First-principles data

At the r2SCAN-D4//ωB97X-D3(BJ) level, gaseous Hf(MeCp)Me (name: methyl(methylcyclopentadienyl)hafnium) (remark: not checked against measurements) shows a vertical IE of 6.38 eV, an AIE of 5.78 eV, an electron affinity (vertical) of 0.41 eV, an adiabatic electron affinity Eea of 0.46 eV and a VDE (anion) of 0.43 eV. According to B2GP-PLYP-D3(BJ)//ωB97X-D3(BJ), gaseous Ge(NMe2)4 (name: tetrakis(dimethylamino)germane) (remark: not checked against measurements) has a vertical IE of 7.46 eV and an AIE of 7.17 eV. According to PBE0-D3(BJ)//ωB97X-D3(BJ), gaseous BFI2 (name: fluorodiiodoborane) has a vertical IE of 9.46 eV. At the ωB97M-V//ωB97X-D3(BJ) level, gaseous RhH(CO)4 (name: tetracarbonylhydridorhodium) (remark: not checked against measurements) shows a vertical IE of 8.87 eV, an AIE of 7.91 eV, an adiabatic electron affinity (AEA) for forming the rearranged anion of 0.33 eV and a vertical detachment energy of the isomerized anion of 1.82 eV. According to r2SCAN-D4//ωB97X-D3(BJ), gaseous WCl2Br (name: bromodichlorotungsten) (remark: not checked against measurements) has a vertical IE of 8.15 eV, an electron affinity (vertical) of 1.38 eV, an adiabatic electron affinity Eea of 1.81 eV and a VDE (anion) of 2.51 eV. At the ωB97M-V//ωB97X-D3(BJ) level, gaseous AlH2Br (name: bromodihydridoaluminium) shows a vertical IE of 10.68 eV and an AIE of 10.38 eV. At the ωB97M-V//ωB97X-D3(BJ) level, gaseous BHMe2 (name: dimethylborane) shows a vertical IE of 11.26 eV and an AIE of 10.18 eV. According to ωB97M-V//ωB97X-D3(BJ), gaseous InMe2(OtBu) (name: (tert-butoxo)dimethylindium) (remark: not checked against measurements) has a vertical IE of 8.89 eV, an AIE of 8.05 eV, an adiabatic electron affinity Eea of 0.51 eV and a VDE (anion) of 1.38 eV. According to ωB97M-V//ωB97X-D3(BJ), gaseous Ge(vinyl)4 (name: tetravinylgermane) (remark: not checked against measurements) has a vertical IE of 9.56 eV and an adiabatic IE with rearrangement upon ionization of 8.02 eV. According to PBE0-D3(BJ)//ωB97X-D3(BJ), gaseous IrMeCl3 (name: trichloro(methyl)iridium) (remark: not checked against measurements) has a vertical IE of 9.16 eV, an AIE of 8.78 eV and an electron affinity (vertical) of 2.88 eV. At the CCSD(T)//ωB97X-D3(BJ) level, gaseous Hmmp (name: 1-methoxy-2-methyl-2-propanol) shows a vertical IE of 10.19 eV and an AIE of 8.93 eV. According to PBE0-D3(BJ)//ωB97X-D3(BJ), gaseous TaF3 (name: tantalum trifluoride) (remark: not checked against measurements) has a vertical IE of 8.23 eV, an AIE of 8.10 eV, an electron affinity (vertical) of 0.49 eV, an adiabatic electron affinity Eea of 0.75 eV and a VDE (anion) of 1.28 eV. At the CCSD(T)//ωB97X-D3(BJ) level, gaseous SiF2(NH3) (name: amminedifluorosilicon) (remark: not checked against measurements) shows a vertical IE of 8.85 eV and an AIE of 8.01 eV. At the r2SCAN-D4//ωB97X-D3(BJ) level, gaseous BiMe (name: methylbismuth) (remark: not checked against measurements) shows a vertical IE of 7.63 eV, an electron affinity (vertical) of 0.90 eV, an adiabatic electron affinity Eea of 0.99 eV and a VDE (anion) of 0.96 eV. At the B2GP-PLYP-D3(BJ)//ωB97X-D3(BJ) level, gaseous ZnCpCl (name: chloro(cyclopentadienyl)zinc) (remark: not checked against measurements) shows a vertical IE of 9.15 eV, an adiabatic IE with rearrangement upon ionization of 8.50 eV, an adiabatic electron affinity (AEA) for forming the rearranged anion of 0.68 eV and a vertical detachment energy of the isomerized anion of 2.33 eV. At the ωB97M-V//ωB97X-D3(BJ) level, gaseous Ir(CO)3 (name: tricarbonyliridium) (remark: not checked against measurements) shows a vertical IE of 7.88 eV, an AIE of 7.53 eV, an electron affinity (vertical) of 1.81 eV, an adiabatic electron affinity Eea of 2.43 eV and a VDE (anion) of 3.16 eV. According to ωB97M-V//ωB97X-D3(BJ), gaseous NiFCl (name: chlorofluoronickel) (remark: not checked against measurements) has a vertical IE of 11.77 eV, an electron affinity (vertical) of 2.49 eV, an adiabatic electron affinity Eea of 2.59 eV and a VDE (anion) of 2.75 eV. According to B2GP-PLYP-D3(BJ)//ωB97X-D3(BJ), gaseous B2Cl4 (name: diboron tetrachloride) has a vertical IE of 10.61 eV, an AIE of 9.87 eV and an adiabatic electron affinity Eea of 1.78 eV. According to B2GP-PLYP-D3(BJ)//ωB97X-D3(BJ), gaseous SiH2(NEt2)2 (name: bis(diethylamino)silane (BDEAS)) (remark: not checked against measurements) has a vertical IE of 7.69 eV and an AIE of 7.46 eV. At the PBE0-D3(BJ)//ωB97X-D3(BJ) level, gaseous BF(NH2) (name: amidofluoroboron) (remark: not checked against measurements) shows a vertical IE of 8.93 eV, an AIE of 7.29 eV, an electron affinity (vertical) of 0.05 eV, an adiabatic electron affinity Eea of 0.26 eV and a VDE (anion) of 0.57 eV. According to ωB97M-V//ωB97X-D3(BJ), gaseous ReO2(NMe2) (name: (dimethylamido)dioxorhenium) (remark: not checked against measurements) has a vertical IE of 8.55 eV, an AIE of 8.46 eV, an electron affinity (vertical) of 0.68 eV, an adiabatic electron affinity Eea of 1.41 eV and a VDE (anion) of 2.51 eV. According to B2GP-PLYP-D3(BJ)//ωB97X-D3(BJ), gaseous BMe2(OH) (name: hydroxydimethylborane) (remark: not checked against measurements) has a vertical IE of 10.85 eV and an AIE of 9.90 eV. According to ωB97M-V//ωB97X-D3(BJ), gaseous SnEtCl (name: chloro(ethyl)tin) (remark: not checked against measurements) has a vertical IE of 8.49 eV, an AIE of 8.12 eV, an electron affinity (vertical) of 1.05 eV, an adiabatic electron affinity Eea of 1.23 eV and a VDE (anion) of 1.31 eV. At the PBE0-D3(BJ)//ωB97X-D3(BJ) level, gaseous SrF2 (name: strontium difluoride) (remark: not checked against measurements) shows a vertical IE of 10.88 eV, an AIE of 10.24 eV, an electron affinity (vertical) of 0.74 eV, an adiabatic electron affinity Eea of 0.79 eV and a VDE (anion) of 0.93 eV.